Simulation summary

monoclinic Ag2Cu2Cd2SnGeSe8 [C2]
functional: sX-LDA
remark: doubtful: it includes the strain energy of another functional's geometry
enthalpy of mixing ΔH_mix from the I-4 end members AgCuCdGeSe4 and AgCuCdSnSe4: 2.867 meV per atom